| Crystal | System | Functional | Remark | ΔE_removal at the most favorable site found, with any ligands drawn from the surface [eV] |
|---|---|---|---|---|
| F-adsorbed Si(100) (θ = 5.1 F/nm², clean starting surface: p(2×2), buckled dimers) | removal of one surface atom as SiF2(g), 1.18 nm^2 surface supercell | rev-vdW-DF2//r2SCAN+rVV10 | not checked against measurements; an upper bound | 4.03 |